Simulation summary

With PBEsol, we obtain for a (110)-oriented surface of cubic MgYAuAg [F-43m, cubic] (t_film = 4.9 Å) a mean distance to the nearest neighbour of 2.817 Å, a distance between the film's outermost nuclei of 2.504 Å and a shortest distance between two atoms of 2.785 Å.